First-principles data

| Compound | Symmetry | Method | Atomic volume [A^3/atom] |
|---|---|---|---|
| V<sub>3</sub>Cr<sub>3</sub>Ge<sub>2</sub> | R32, rhombohedral | DFT-PBEsol | 12 |